At the r²SCAN level, YPtCuGe2 (I-4m2, tetragonal) shows an absorptive part of the interband relative permittivity at 3 eV of 12 and an absorptive part of the interband relative permittivity at 5 eV of 8.3.
According to r²SCAN+rVV10, La6RhP2S3 (C2/m, monoclinic) has an absorptive part of the interband relative permittivity at 3 eV of 8.1 and an absorptive part of the interband relative permittivity at 5 eV of 7.6.
According to r²SCAN, ScMnGa (Imma, orthorhombic) has an absorptive part of the interband relative permittivity at 0.5 eV of 43, an absorptive part of the interband relative permittivity at 0.75 eV of 33, an absorptive part of the interband relative permittivity at 1 eV of 28, an absorptive part of the interband relative permittivity at 1.25 eV of 27, an absorptive part of the interband relative permittivity at 1.5 eV of 22 and an absorptive part of the interband relative permittivity at 2 eV of 15.
According to r²SCAN, Ni2Cu3Au4 (C2/m) has an absorptive part of the interband relative permittivity at 3 eV of 9.5 and an absorptive part of the interband relative permittivity at 5 eV of 5.4.
According to r²SCAN, Y5Al2Bi (I4/mcm, tetragonal) has an absorptive part of the interband relative permittivity at 0.5 eV of 44, an absorptive part of the interband relative permittivity at 0.75 eV of 27, an absorptive part of the interband relative permittivity at 1 eV of 31, an absorptive part of the interband relative permittivity at 1.25 eV of 30, an absorptive part of the interband relative permittivity at 1.5 eV of 25 and an absorptive part of the interband relative permittivity at 2 eV of 13.
At the r²SCAN level, Y2Sc3Se6 (C2/m, monoclinic) shows an absorptive part of the interband relative permittivity at 0.5 eV of 9.2, an absorptive part of the interband relative permittivity at 0.75 eV of 18, an absorptive part of the interband relative permittivity at 1 eV of 6.4, an absorptive part of the interband relative permittivity at 1.25 eV of 3.0, an absorptive part of the interband relative permittivity at 1.5 eV of 2.3 and an absorptive part of the interband relative permittivity at 2 eV of 1.4.
At the r²SCAN level, Ca3Pt2Ag (P4/mmm) shows an absorptive part of the interband relative permittivity at 3 eV of 4.7 and an absorptive part of the interband relative permittivity at 5 eV of 4.1.
At the r²SCAN level, CaAu2Ge2 (I4/mmm, tetragonal) shows an absorptive part of the interband relative permittivity at 3 eV of 18 and an absorptive part of the interband relative permittivity at 5 eV of 6.3.
According to r²SCAN, SrPd2Al (R-3m, rhombohedral) has an absorptive part of the interband relative permittivity at 3 eV of 6.5 and an absorptive part of the interband relative permittivity at 5 eV of 3.5.
At the r²SCAN+rVV10 level, PdGe2Te4 (R-3m, rhombohedral) shows an absorptive part of the interband relative permittivity at 0.5 eV of 56, an absorptive part of the interband relative permittivity at 0.75 eV of 25, an absorptive part of the interband relative permittivity at 1 eV of 34, an absorptive part of the interband relative permittivity at 1.25 eV of 59, an absorptive part of the interband relative permittivity at 1.5 eV of 36 and an absorptive part of the interband relative permittivity at 2 eV of 18.
According to r²SCAN, Ti3PSe3 (I4_132, cubic) has an absorptive part of the interband relative permittivity at 3 eV of 9.3 and an absorptive part of the interband relative permittivity at 5 eV of 7.9.
At the r²SCAN level, Y6ZnSe2S3 (C2/m, monoclinic) shows an absorptive part of the interband relative permittivity at 3 eV of 4.4 and an absorptive part of the interband relative permittivity at 5 eV of 4.4.
At the r²SCAN level, CaLa2YS4 (P2/m, monoclinic) shows an absorptive part of the interband relative permittivity at 0.5 eV of 53, an absorptive part of the interband relative permittivity at 0.75 eV of 13, an absorptive part of the interband relative permittivity at 1 eV of 4.2, an absorptive part of the interband relative permittivity at 1.25 eV of 2.1, an absorptive part of the interband relative permittivity at 1.5 eV of 1.5 and an absorptive part of the interband relative permittivity at 2 eV of 1.8.
At the r²SCAN level, Ta3VCr8 (P3m1, trigonal) shows an absorptive part of the interband relative permittivity at 0.5 eV of 84, an absorptive part of the interband relative permittivity at 0.75 eV of 58, an absorptive part of the interband relative permittivity at 1 eV of 38, an absorptive part of the interband relative permittivity at 1.25 eV of 35, an absorptive part of the interband relative permittivity at 1.5 eV of 37 and an absorptive part of the interband relative permittivity at 2 eV of 40.
At the r²SCAN level, Sc2GaGe (Amm2, orthorhombic) shows an absorptive part of the interband relative permittivity at 0.5 eV of 32, an absorptive part of the interband relative permittivity at 0.75 eV of 31, an absorptive part of the interband relative permittivity at 1 eV of 17, an absorptive part of the interband relative permittivity at 1.25 eV of 9.2, an absorptive part of the interband relative permittivity at 1.5 eV of 15 and an absorptive part of the interband relative permittivity at 2 eV of 12.
At the r²SCAN level, Zr6CO (R32, rhombohedral) shows an absorptive part of the interband relative permittivity at 3 eV of 12 and an absorptive part of the interband relative permittivity at 5 eV of 8.4.
At the r²SCAN level, LaPd5 (P6/mmm, hexagonal) shows an absorptive part of the interband relative permittivity at 0.5 eV of 38, an absorptive part of the interband relative permittivity at 0.75 eV of 26, an absorptive part of the interband relative permittivity at 1 eV of 32, an absorptive part of the interband relative permittivity at 1.25 eV of 34, an absorptive part of the interband relative permittivity at 1.5 eV of 29 and an absorptive part of the interband relative permittivity at 2 eV of 22.
According to r²SCAN, Zr2AlSb3 (P-4m2, tetragonal) has an absorptive part of the interband relative permittivity at 3 eV of 20 and an absorptive part of the interband relative permittivity at 5 eV of 15.
According to r²SCAN, NiIrCuGa (F-43m) has an absorptive part of the interband relative permittivity at 0.5 eV of 30, an absorptive part of the interband relative permittivity at 0.75 eV of 41, an absorptive part of the interband relative permittivity at 1 eV of 32, an absorptive part of the interband relative permittivity at 1.25 eV of 30, an absorptive part of the interband relative permittivity at 1.5 eV of 25 and an absorptive part of the interband relative permittivity at 2 eV of 18.
At the r²SCAN level, La3AuZn3 (Imm2) shows an absorptive part of the interband relative permittivity at 0.5 eV of 89, an absorptive part of the interband relative permittivity at 0.75 eV of 60, an absorptive part of the interband relative permittivity at 1 eV of 50, an absorptive part of the interband relative permittivity at 1.25 eV of 35, an absorptive part of the interband relative permittivity at 1.5 eV of 26 and an absorptive part of the interband relative permittivity at 2 eV of 15.
At the r²SCAN level, Ca3La3Si4 (Amm2, orthorhombic) shows an absorptive part of the interband relative permittivity at 0.5 eV of 15, an absorptive part of the interband relative permittivity at 0.75 eV of 10, an absorptive part of the interband relative permittivity at 1 eV of 12, an absorptive part of the interband relative permittivity at 1.25 eV of 15, an absorptive part of the interband relative permittivity at 1.5 eV of 20 and an absorptive part of the interband relative permittivity at 2 eV of 19.
According to r²SCAN, Cu7Ag (Cmmm) has an absorptive part of the interband relative permittivity at 0.5 eV of 24, an absorptive part of the interband relative permittivity at 0.75 eV of 5.2, an absorptive part of the interband relative permittivity at 1 eV of 2.0, an absorptive part of the interband relative permittivity at 1.25 eV of 1.0, an absorptive part of the interband relative permittivity at 1.5 eV of 0.64 and an absorptive part of the interband relative permittivity at 2 eV of 7.0.
At the r²SCAN level, CuZnAl4 (I4_1/amd, tetragonal) shows an absorptive part of the interband relative permittivity at 3 eV of 23 and an absorptive part of the interband relative permittivity at 5 eV of 4.5.
At the r²SCAN level, cubic double perovskite Sr2YIrO6 shows an absorptive part of the interband relative permittivity at 3 eV of 2.6 and an absorptive part of the interband relative permittivity at 5 eV of 0.42.
At the r²SCAN level, Zr5Pd4Zn (P4/mmm, tetragonal) shows an absorptive part of the interband relative permittivity at 3 eV of 6.3 and an absorptive part of the interband relative permittivity at 5 eV of 11.
According to r²SCAN, Mg3Au2Zn3 (Cmcm, orthorhombic) has an absorptive part of the interband relative permittivity at 3 eV of 9.5 and an absorptive part of the interband relative permittivity at 5 eV of 2.9.
At the r²SCAN level, La3Ni2In3 (C2/m, monoclinic) shows an absorptive part of the interband relative permittivity at 3 eV of 12 and an absorptive part of the interband relative permittivity at 5 eV of 6.6.
According to r²SCAN, BaPdPtGa5 (Imm2) has an absorptive part of the interband relative permittivity at 0.5 eV of 39, an absorptive part of the interband relative permittivity at 0.75 eV of 46, an absorptive part of the interband relative permittivity at 1 eV of 46, an absorptive part of the interband relative permittivity at 1.25 eV of 38, an absorptive part of the interband relative permittivity at 1.5 eV of 33 and an absorptive part of the interband relative permittivity at 2 eV of 21.
According to r²SCAN, Nb4InC2O (P-6m2) has an absorptive part of the interband relative permittivity at 0.5 eV of 80, an absorptive part of the interband relative permittivity at 0.75 eV of 48, an absorptive part of the interband relative permittivity at 1 eV of 35, an absorptive part of the interband relative permittivity at 1.25 eV of 24, an absorptive part of the interband relative permittivity at 1.5 eV of 20 and an absorptive part of the interband relative permittivity at 2 eV of 17.
According to r²SCAN+rVV10, La3As2Te (Immm) has an absorptive part of the interband relative permittivity at 3 eV of 7.9 and an absorptive part of the interband relative permittivity at 5 eV of 9.0.
According to r²SCAN, ScNbSnC (P-6m2, hexagonal) has an absorptive part of the interband relative permittivity at 0.5 eV of 57, an absorptive part of the interband relative permittivity at 0.75 eV of 40, an absorptive part of the interband relative permittivity at 1 eV of 25, an absorptive part of the interband relative permittivity at 1.25 eV of 26, an absorptive part of the interband relative permittivity at 1.5 eV of 28 and an absorptive part of the interband relative permittivity at 2 eV of 19.
At the r²SCAN level, NiRu2IrAl4 (R-3m, rhombohedral) shows an absorptive part of the interband relative permittivity at 0.5 eV of 19, an absorptive part of the interband relative permittivity at 0.75 eV of 19, an absorptive part of the interband relative permittivity at 1 eV of 20, an absorptive part of the interband relative permittivity at 1.25 eV of 19, an absorptive part of the interband relative permittivity at 1.5 eV of 17 and an absorptive part of the interband relative permittivity at 2 eV of 15.